DFT results

crystal & space group & system & method & remark & result \\
\hline
Sr5Nb4O15 & P-3c1 & electrons & HSE06 with spin–orbit coupling & - & Seebeck coefficient (1e+18 cm⁻³ doping, 600 K) -736 μV K⁻¹; Seebeck coefficient (1e+19 cm⁻³ doping, 600 K) -538 μV K⁻¹; Seebeck coefficient (1e+20 cm⁻³ doping, 600 K) -348 μV K⁻¹; Seebeck coefficient (1e+21 cm⁻³ doping, 600 K) -182 μV K⁻¹ \\
Aurivillius-phase barium bismuth niobate & - & electrons as charge carriers & HSE06 with spin–orbit coupling & - & Seebeck coefficient (1e+18 cm⁻³ doping, 600 K) -626 μV K⁻¹; Seebeck coefficient (1e+19 cm⁻³ doping, 600 K) -428 μV K⁻¹; Seebeck coefficient (1e+20 cm⁻³ doping, 600 K) -241 μV K⁻¹; Seebeck coefficient (1e+21 cm⁻³ doping, 600 K) -82 μV K⁻¹ \\
ruthenium boride Ru2B3 & P6_3/mmc, #194 & electrons as charge carriers & r2SCAN with spin–orbit coupling & The undoped crystal's own electrons and holes change the coefficient by 10 μV/K or more up to 10²¹ per cm³ at 300 K, up to 10²¹ at 600 K and up to 10²¹ at 900 K, and the second set's often at heavier doping and lower temperature too. Those values, of which some even have their sign reversed, hang on the overlap, and on giving electrons and holes the same relaxation time. r2SCAN can close a real gap & Seebeck coefficient (1e+18 cm⁻³ doping, 600 K) 4 μV K⁻¹; Seebeck coefficient (1e+19 cm⁻³ doping, 600 K) 4 μV K⁻¹; Seebeck coefficient (1e+20 cm⁻³ doping, 600 K) 4 μV K⁻¹ \\
lanthanum silver tin telluride LaAgSnTe3 & P2_1/m, #11 & hole transport & r2SCAN with spin–orbit coupling & The undoped crystal's own electrons and holes change the coefficient by 10 μV/K or more up to 10¹⁸ per cm³ at 900 K, and the second set's often at heavier doping and lower temperature too. Those values hang on the gap, and on giving electrons and holes the same relaxation time. r2SCAN usually makes a gap too narrow. HSE06 gives these bands a gap of 1.11 eV & Seebeck coefficient (1e+21 cm⁻³ doping, 600 K) 53 μV K⁻¹ \\